Computed values

[Sn(CH$_2$N$_5$)(OH)(H$_2$O)$_2$](aq), seesaw, singlet, ligand bound by 1 ring N; ligand, in any protonation state: 5-aminotetrazolate
functional: B3LYP-D4/C-PCM with 12 explicit outer waters
mean bond length from Sn to the ligand's ring N: 2.305 Å
mean bond length from Sn to hydroxide: 2.111 Å
mean bond length from Sn to water: 2.529 Å
number of hydrogen bonds donated to the outer waters: 5
number of hydrogen bonds accepted from the outer waters: 4